Simulation summary

Co1 Hf1 In1 Ir1 [Imm2] by hybrid DFT (HSE06) -> magnetic moment 0.25 Bohr magnetons per atom
Fe4 Sn2 U1(100) surface [P42/mnm], 10.6 Å thin film by DFT (r2SCAN) (remark: doubtful) -> magnetic moment 0.79 Bohr magnetons per atom
Nb3 Se8 V1 [Imm2] by rVV10 -> magnetic moment 0.24 Bohr magnetons per atom
Cu3 Ni7(110) surface [C2/m], 10.1 Å thin film by DFT (LDA) -> magnetic moment 0.35 Bohr magnetons per atom
C1 Fe1 Ge2 Mn1 Sc2(010) surface [Cm], 9.2 Å thin film by DFT (r2SCAN) -> magnetic moment 0.62 Bohr magnetons per atom
Cu5 Ni1 Pt2(11-20) surface [R3m], 5.3 Å thin film by DFT (r2SCAN) -> magnetic moment 0.15 Bohr magnetons per atom
CoNiCu2 [R3m], (11-20) surface, 7.4 Å film by SOGGA -> magnetic moment 0.57 Bohr magnetons per atom
Ir1 V9(100) surface [C2/m], 6.0 Å thin film by DFT (r2SCAN) (remark: doubtful) -> magnetic moment 0.74 Bohr magnetons per atom
Nb2 S6 V1 [Cm] by vdW-DF2 -> magnetic moment 0.29 Bohr magnetons per atom
O4 Ru1 Ta1(110) surface [I41md], 9.6 Å thin film by DFT (PBEsol) -> magnetic moment 0.10 Bohr magnetons per atom
Ir1 O8 V2 W1(100) surface [Imm2], 9.8 Å thin film by HISS -> magnetic moment 0.19 Bohr magnetons per atom
Ca1 Mn1 Sb2 [P4/nmm] by PBEsol+SOC (remark: not the ground state) -> magnetic moment 0.77 Bohr magnetons per atom
EuCa2Pb4 [Immm] by hybrid DFT (HSE06) -> magnetic moment 1.01 Bohr magnetons per atom
Co5 Ni2 Ru3 [Amm2] by DFT (r2SCAN) -> magnetic moment 1.12 Bohr magnetons per atom
I4 Mo1 O1 Tl1 [C2], atomically thin sheet, 2-layer stack by hybrid DFT (HSE06) (remark: not the ground state) -> magnetic moment 0.14 Bohr magnetons per atom
cubic V4GaSe8(001) surface, 15.1 Å thin film by DFT (r2SCAN) -> magnetic moment 0.49 Bohr magnetons per atom
CsCl-type neptunium arsenide(110) surface, 12.1 Å thin film by DFT (r2SCAN) -> magnetic moment 1.98 Bohr magnetons per atom
WFe2Ni [I-4m2], (100) surface, 7.2 Å film by hybrid DFT (HSE06) -> magnetic moment 1.18 Bohr magnetons per atom
Ga1 Mn1 Ni3, (110) surface slab, ~8 Å thick, indexed on the ordered crystal's axes, outermost Ni replaced by Pt by DFT (r2SCAN) (remark: doubtful: the cells may differ in a second way, such as a distortion that only some of them made, so their differences needn't come from the stated change) -> magnetic moment 0.98 Bohr magnetons per atom
Ga2 Mn2 Si1 [P-3m1] by r²SCAN+SOC -> magnetic moment 0.98 Bohr magnetons per atom
Bi1 Pu2 Sb1 [P4/mmm] by DFT (PBEsol) -> magnetic moment 2.52 Bohr magnetons per atom
Ir1 Nd1 P1(110) surface [I41md], 4.3 Å thin film by PBEsol+SOC -> magnetic moment 1.08 Bohr magnetons per atom
Cr1 F6 Mg1 Rb1(11-20) surface [P312], 7.8 Å thin film by hybrid DFT (HSE06) -> magnetic moment 0.33 Bohr magnetons per atom
Co3 Mn4 Ni1 [P4/mmm] by DFT (r2SCAN) -> magnetic moment 2.14 Bohr magnetons per atom
barium vanadium sulfide, (110) surface slab, with a thickness of about 11 Å by DFT (PBEsol) -> magnetic moment 0.09 Bohr magnetons per atom
Co2 Sc1 Ti1(110) surface [P4/mmm], 6.3 Å thin film by DFT (r2SCAN) (remark: doubtful) -> magnetic moment 0.20 Bohr magnetons per atom
F6 Ga1 Ni1 [R-3] by BEEF-vdW -> magnetic moment 0.12 Bohr magnetons per atom
In2 Ir1 O6(001) surface [P42/mnm], 19.7 Å thin film by DFT (r2SCAN) -> magnetic moment 0.22 Bohr magnetons per atom
IrCo3 [P-6m2], (11-20) surface, 3.9 Å film by DFT (r2SCAN) -> magnetic moment 1.54 Bohr magnetons per atom
Mn1 Ni1 Sn1(110) surface [F-43m], 8.2 Å thin film by DFT (LDA) -> magnetic moment 1.37 Bohr magnetons per atom
EuGa [C2/m], (001) surface, 10.5 Å film by HISS -> magnetic moment 3.58 Bohr magnetons per atom
lanthanum cobalt manganite(010) surface [P21/c], 10.8 Å thin film by hybrid DFT (HSE06) -> magnetic moment 0.60 Bohr magnetons per atom